AsNiTa (Pnma) by r2SCAN+rVV10 => minimum plasma frequency over all directions 2.14 eV, maximum directional plasma frequency ω_p,max 2.38 eV, ω_p (E ∥ a) 2.38 eV, ħω_p,b 2.14 eV, c-axis plasma energy ħω_p 2.20 eV, √⟨v_F²⟩ 5.00 10⁵ m/s
AsTe₃Y₄ (Cmmm) by DFT-r2SCAN => minimum plasma frequency over all directions 2.81 eV, maximum directional plasma frequency ω_p,max 3.29 eV, ω_p (E ∥ a) 2.81 eV, ħω_p,b 3.28 eV, c-axis plasma energy ħω_p 3.29 eV, √⟨v_F²⟩ 5.13 10⁵ m/s
Sr₄Te₃ (R3̄m) by DFT-r2SCAN => minimum plasma frequency over all directions 0.62 eV, maximum directional plasma frequency ω_p,max 1.32 eV, ω_p (E ∥ a) 1.32 eV, ħω_p,b 1.32 eV, c-axis plasma energy ħω_p 0.62 eV, √⟨v_F²⟩ 3.40 10⁵ m/s
YPdGa (Pnma) by DFT-PBEsol => minimum plasma frequency over all directions 2.90 eV, maximum directional plasma frequency ω_p,max 4.09 eV, √⟨v_F²⟩ 4.18 10⁵ m/s, ρ × λ 15.7 10⁻¹⁶ Ω m², ρ_0λ along the optimal transport axis 13.0 10⁻¹⁶ Ω m², product of bulk resistivity and mean free path along the least favourable axis 25.1 10⁻¹⁶ Ω m²
Cu2Sb-type manganese aluminum germanide by DFT-r2SCAN => minimum plasma frequency over all directions 3.54 eV, maximum directional plasma frequency ω_p,max 3.65 eV, ω_p (E ∥ a) 3.54 eV, ħω_p,b 3.54 eV, c-axis plasma energy ħω_p 3.65 eV, √⟨v_F²⟩ 4.85 10⁵ m/s
L12 GeNi₃ (Pm3̄m) by DFT-PBEsol => minimum plasma frequency over all directions 1.78 eV, maximum directional plasma frequency ω_p,max 1.78 eV, ω_p (E ∥ a) 1.78 eV, ħω_p,b 1.78 eV, c-axis plasma energy ħω_p 1.78 eV, √⟨v_F²⟩ 1.53 10⁵ m/s
N₂SiTi₄ (Cmcm) by DFT-PBEsol => minimum plasma frequency over all directions 2.00 eV, maximum directional plasma frequency ω_p,max 4.09 eV, ω_p (E ∥ a) 4.09 eV, ħω_p,b 2.00 eV, c-axis plasma energy ħω_p 2.94 eV, √⟨v_F²⟩ 2.96 10⁵ m/s
AlSr₂Zn₂ (Immm) by DFT-r2SCAN => minimum plasma frequency over all directions 2.69 eV, maximum directional plasma frequency ω_p,max 5.32 eV, ω_p (E ∥ a) 5.32 eV, ħω_p,b 4.44 eV, c-axis plasma energy ħω_p 2.69 eV, √⟨v_F²⟩ 5.74 10⁵ m/s
In₃Mg₂Pd₃ (R3̄m) by DFT-r2SCAN => minimum plasma frequency over all directions 5.23 eV, maximum directional plasma frequency ω_p,max 6.68 eV, ω_p (E ∥ a) 6.68 eV, ħω_p,b 6.68 eV, c-axis plasma energy ħω_p 5.23 eV, √⟨v_F²⟩ 8.97 10⁵ m/s
AlCHf₃ (Cmcm) by DFT-r2SCAN => minimum plasma frequency over all directions 2.44 eV, maximum directional plasma frequency ω_p,max 5.74 eV, ω_p (E ∥ a) 5.74 eV, ħω_p,b 2.44 eV, c-axis plasma energy ħω_p 3.54 eV, √⟨v_F²⟩ 4.86 10⁵ m/s
Ba₂O₄Ta (I4/mmm) by DFT-r2SCAN => minimum plasma frequency over all directions 2.38 eV, maximum directional plasma frequency ω_p,max 3.72 eV, ω_p (E ∥ a) 3.72 eV, ħω_p,b 3.72 eV, c-axis plasma energy ħω_p 2.38 eV, √⟨v_F²⟩ 4.89 10⁵ m/s
Hf₃O (R3̄c) by DFT-r2SCAN => minimum plasma frequency over all directions 1.79 eV, maximum directional plasma frequency ω_p,max 2.78 eV, ω_p (E ∥ a) 1.79 eV, ħω_p,b 1.79 eV, c-axis plasma energy ħω_p 2.78 eV, √⟨v_F²⟩ 3.58 10⁵ m/s